Simulation summary

Q: What does PET-OMat-S (machine-learned potential) give for monoclinic TaNbNi2Al4 [Cm, #8]?
A: The enthalpy of formation is -0.25 eV per atom.

Task: estimate the rev-vdW-DF2 result for PtPdGeSi [Pmn21] (remark: doubtful: it includes the strain energy of another functional's geometry).
Answer: enthalpy of formation -0.53 eV per atom

Task: estimate the PBE+D3(BJ) result for orthorhombic Ga8PAs6Sb [Pmm2, #25] (remark: doubtful: it includes the strain energy of another functional's geometry).
Answer: enthalpy of formation -0.27 eV per atom

Q: What does optB88-vdW give for rhombohedral Zr2S3Se [R3m, #160] (remark: doubtful: it includes the strain energy of another functional's geometry)?
A: The enthalpy of formation is -1.53 eV per atom.